According to r2SCAN+U, Mn2MoTc2F15 in Cc, monoclinic has a formation energy of -2.68 eV/atom.
According to r2SCAN+rVV10, Hg2ZnS3 in P4_2/mmc, tetragonal has a formation energy of -0.33 eV/atom.
According to r2SCAN+rVV10, Ca3MgSe4 in Pm-3m, cubic has a formation energy of -2.08 eV/atom.
According to r²SCAN, BaLaCuF7 in P1 has a formation energy of -3.58 eV/atom.